Relaxed structures from a DFT study of these cases:
- a 2-atom Mo cluster on bare hexagonal La2O3(0001)
- a single Mo adatom on bare hexagonal La2O3(0001)
- a 3-atom Mo cluster on bare hexagonal La2O3(0001)
- a 4-atom Mo cluster on bare hexagonal La2O3(0001)
- a 5-atom Mo cluster on bare hexagonal La2O3(0001)
- a 6-atom Mo cluster on bare hexagonal La2O3(0001)

They can include metastable forms and reference structures, such as a clean host or a free molecule. Learned potentials proposed many of the starting structures, and made any amorphous part.

A slab (La36Mo6O54), relaxed in PBEsol with the first 45 atoms held:
96
Lattice="11.7859 0 0 -5.893 10.2069 0 0 0 28.8" pbc="T T F"
O 1.963 1.133 2
O 5.892 1.133 2
O 9.821 1.133 2
O -0.001 4.536 2
O 3.928 4.536 2
O 7.856 4.536 2
O -1.965 7.938 2
O 1.963 7.938 2
O 5.892 7.938 2
La -0.001 2.267 2.603
La 3.928 2.267 2.603
La 7.856 2.267 2.603
La -1.965 5.67 2.603
La 1.963 5.67 2.603
La 5.892 5.67 2.603
La -3.93 9.072 2.603
La -0.001 9.072 2.603
La 3.928 9.072 2.603
O 3.928 -0.001 4.106
O 7.856 -0.001 4.106
O 11.785 -0.001 4.106
O 1.963 3.401 4.106
O 5.892 3.401 4.106
O 9.821 3.401 4.106
O -0.001 6.804 4.106
O 3.928 6.804 4.106
O 7.856 6.804 4.106
La 1.963 1.133 5.585
La 5.892 1.133 5.585
La 9.821 1.133 5.585
La -0.001 4.536 5.585
La 3.928 4.536 5.585
La 7.856 4.536 5.585
La -1.965 7.938 5.585
La 1.963 7.938 5.585
La 5.892 7.938 5.585
O -0.001 2.267 6.241
O 3.928 2.267 6.241
O 7.856 2.267 6.241
O -1.965 5.67 6.241
O 1.963 5.67 6.241
O 5.892 5.67 6.241
O -3.93 9.072 6.241
O -0.001 9.072 6.241
O 3.928 9.072 6.241
O 1.98 1.143 8.017
O 5.889 1.142 7.977
O 9.814 1.134 8.012
O -0.005 4.539 7.993
O 3.934 4.528 7.976
O 7.845 4.53 7.987
O -1.964 7.933 7.993
O 1.964 7.939 7.999
O 5.889 7.931 8.012
La 3.939 2.274 8.638
La 7.852 2.264 8.638
La -1.978 5.662 8.64
La 1.974 5.662 8.638
La 5.886 5.667 8.638
La -0.002 9.085 8.638
La -0.002 2.268 8.663
La -3.929 9.071 8.663
La 3.932 9.074 8.666
O 0.029 0.015 10.009
O 5.887 3.398 10.096
O 9.79 3.444 10.105
O 1.994 3.496 10.126
O 3.881 6.73 10.102
O 7.881 6.757 10.107
O -1.873 10.185 10.126
O 1.876 10.204 10.103
O -0.025 6.79 10.227
La 7.783 4.494 11.543
La 1.975 1.139 11.559
La 5.884 1.168 11.572
La 9.807 1.161 11.567
La 0.002 4.529 11.616
La 3.953 4.512 11.572
La -1.971 7.944 11.616
La 5.908 7.914 11.566
La 1.991 7.955 11.587
O 3.971 9.098 11.991
O 0.006 2.253 12.055
O 3.917 2.261 12.137
O 7.851 2.259 12.137
O 5.882 5.67 12.134
O -3.94 9.085 12.059
O -2.14 5.567 12.408
O 2.112 5.628 12.449
O 0.037 9.222 12.447
Mo 1.192 6.184 14.155
Mo 0.057 8.147 14.154
Mo -1.421 5.984 14.255
Mo -0.091 5.156 16.048
Mo -1.475 7.551 16.046
Mo 0.651 7.182 16.706

A slab (La36Mo6O54), relaxed in rev-vdW-DF2 with the first 45 atoms held:
96
Lattice="11.7859 0 0 -5.893 10.2069 0 0 0 28.8" pbc="T T F"
O 1.963 1.133 2
O 5.892 1.133 2
O 9.821 1.133 2
O -0.001 4.536 2
O 3.928 4.536 2
O 7.856 4.536 2
O -1.965 7.938 2
O 1.963 7.938 2
O 5.892 7.938 2
La -0.001 2.267 2.603
La 3.928 2.267 2.603
La 7.856 2.267 2.603
La -1.965 5.67 2.603
La 1.963 5.67 2.603
La 5.892 5.67 2.603
La -3.93 9.072 2.603
La -0.001 9.072 2.603
La 3.928 9.072 2.603
O 3.928 -0.001 4.106
O 7.856 -0.001 4.106
O 11.785 -0.001 4.106
O 1.963 3.401 4.106
O 5.892 3.401 4.106
O 9.821 3.401 4.106
O -0.001 6.804 4.106
O 3.928 6.804 4.106
O 7.856 6.804 4.106
La 1.963 1.133 5.585
La 5.892 1.133 5.585
La 9.821 1.133 5.585
La -0.001 4.536 5.585
La 3.928 4.536 5.585
La 7.856 4.536 5.585
La -1.965 7.938 5.585
La 1.963 7.938 5.585
La 5.892 7.938 5.585
O -0.001 2.267 6.241
O 3.928 2.267 6.241
O 7.856 2.267 6.241
O -1.965 5.67 6.241
O 1.963 5.67 6.241
O 5.892 5.67 6.241
O -3.93 9.072 6.241
O -0.001 9.072 6.241
O 3.928 9.072 6.241
O 5.888 1.141 8.012
O 9.816 1.133 8.046
O -0.004 4.538 8.031
O 3.933 4.529 8.011
O 7.847 4.531 8.021
O -1.964 7.934 8.03
O 1.964 7.939 8.037
O 5.89 7.933 8.046
O 1.978 1.143 8.05
La -0.002 2.267 8.71
La 3.938 2.273 8.682
La 7.852 2.264 8.682
La -1.978 5.662 8.688
La 1.974 5.662 8.687
La 5.887 5.668 8.682
La -3.93 9.072 8.709
La -0.002 9.085 8.687
La 3.932 9.074 8.712
O 0.029 0.015 10.101
O 7.778 0.001 10.184
O 5.886 3.398 10.177
O 9.79 3.438 10.187
O 1.992 3.486 10.206
O 3.889 6.736 10.183
O 7.875 6.761 10.189
O -1.882 10.19 10.206
O -0.025 6.79 10.31
La 1.974 1.139 11.687
La 5.884 1.168 11.685
La 9.807 1.161 11.695
La 0.001 4.534 11.735
La 3.953 4.512 11.685
La 7.783 4.494 11.656
La -1.968 7.941 11.734
La 5.909 7.914 11.695
La 1.99 7.954 11.705
O 0.005 2.257 12.214
O -3.936 9.083 12.218
O 3.969 9.097 12.151
O 3.919 2.263 12.292
O 7.848 2.261 12.291
O 5.882 5.667 12.288
O -2.141 5.567 12.531
O 2.112 5.629 12.569
O 0.037 9.221 12.568
Mo 1.195 6.179 14.308
Mo 0.055 8.153 14.307
Mo -1.436 5.975 14.414
Mo -0.096 5.138 16.213
Mo -1.493 7.555 16.212
Mo 0.641 7.176 16.885
